Mg on Ga's site next to P on N's site in wurtzite GaN (P63mc) (charge 0, spin 1/2, about C3v symmetry, nucleus: Ga with 4 N at 1.91 to 1.96 Å, 3.74 Å from the atom with the most spin, mean of 6 alike) was studied in r2SCAN on HSE06 geometries (remark: the isotropic part lacks core polarization; in a test radical the isotropic part was over 25% off the all-electron value), where its isotropic hf interaction constant a of ⁶⁹Ga equals -9.90 MHz and its axial hyperfine coupling constant b of ⁶⁹Ga (with A∥ = a + 2b) equals 0.31 MHz.